A Si atom (bonded to 3 H and N) of intact adsorbed trisilylamine on hydroxyl-terminated wurtzite ZnO(0001) with bridging OH at a surface density of 5.6 nm⁻² (coverage = 0.92/nm2) was studied in r2SCAN+rVV10 (remark: the slab has an unscreened polarization field; at best metastable, as a reacted form is lower; a bond of the surface opens), where its smallest bond length d(Si–H) equals 1.49 Å, its max. Si-H bond distance equals 1.57 Å, its length of the Si–N bond equals 1.78 Å and its vertical position with respect to the top non-H surface atom prior to adsorption equals 1.3 Å.